First-principles data

| Compound | Space group | System | Theory | Hole effective mass m_h* harmonically averaged over directions [m_e] | Strain energy per atom [meV atom⁻¹] | Average of the two in-plane principal stresses (tension taken as positive) [GPa] |
|---|---|---|---|---|---|---|
| ZnN4H8Br2 | C2/m | +1% biaxial strain in the (001) plane | DFT-PBEsol | 1.664 | 0.153 | 0.493 |